Computed values

Q: What does DFT-r2SCAN give for the (110) surface plane of tetragonal CuPtZr4 in P4/mmm (4.6 Å thick film)?
A: The density of states N(E) averaged over approximately E_F ± 0.2 eV is 1.127 states/eV per atom.

Task: estimate the DFT (LDA) result for a (10-10)-oriented slab of MgSr5 (~12 Å slab cut parallel to {11-20} of the hexagonal parent structure, with Cd occupying the outermost Sr sites) (remark: doubtful).
Answer: density of states N(E) averaged over approximately E_F ± 0.2 eV 0.861 states/eV per atom